Calculated properties

| Compound | System | Theory | Remark | Result |
|---|---|---|---|---|
| amorphous ternary oxide containing indium and zinc in a mole ratio of 1 to 5 | O atom (bonded to 4 Zn; 2.98 Å from the defect) (the higher in coupling of 2 such) at interstitial H (charge -1; as a hydroxyl; nearest metals Zn at 2.3 Å, Zn at 2.5 Å, Zn at 2.5 Å, Zn at 2.5 Å and In at 2.8 Å) | LAK on r2SCAN geometries | such values missed their lab check; a learned potential made the glass; it may ionize in a larger cell; metals trap two of the electrons, and in HSE06 such forms are almost never as stable as charge +1; includes a lasting rearrangement of the glass | NQCC C_Q for ¹⁷O 1.93 MHz |
| amorphous Ga-Zn oxide (Ga:Zn = 5:1) | O atom (neighbours Ga at 1.82 Å (which has 4 O), Ga at 1.84 Å (5 O), Ga at 2.31 Å (5 O); 3.41 Å from the defect) at an O vacancy holding one H (charge +1; as H on metal; the missing O was bonded to 3 Ga; nearest metals Ga at 1.6 Å, Ga at 1.9 Å, Ga at 2.3 Å, Ga at 3.2 Å and Ga at 3.6 Å) | HSE06 on r2SCAN geometries | such values missed their lab check; a learned potential made the glass; includes a lasting rearrangement of the glass | NQCC C_Q for ¹⁷O 5.71 MHz; electric field gradient asymmetry parameter 0.46 |
| amorphous ternary oxide containing gallium and zinc in a mole ratio of 1 to 5 | O atom (bonded to 4 Zn; to 3 Zn without the defect; 2.68 Å from the defect) at interstitial H (charge -1; as H on metal; nearest metals Zn at 1.7 Å, Zn at 1.7 Å, Zn at 2.2 Å, Zn at 2.8 Å and Zn at 3.4 Å) | LAK on r2SCAN geometries | such values missed their lab check; a learned potential made the glass; usually not the lowest form at this charge | NQCC C_Q for ¹⁷O 2.36 MHz |
| amorphous In-Ga-Zn oxide (In:Ga:Zn = 2:1:3) | O atom (bonded to 3 In and 1 Zn; 3.07 Å from the defect) at an O vacancy holding one H (charge -1; as H on metal; the missing O was bonded to 2 In and 2 Zn; nearest metals In at 1.4 Å, In at 2.3 Å, Zn at 2.4 Å, Zn at 3.1 Å and Zn at 3.1 Å) | r²SCAN | such values missed their lab check; a learned potential made the glass; it may ionize in a larger cell; metals trap two of the electrons, and in HSE06 such forms are almost never as stable as charge +1 | NQCC C_Q for ¹⁷O 4.27 MHz; electric field gradient asymmetry parameter 0.32 |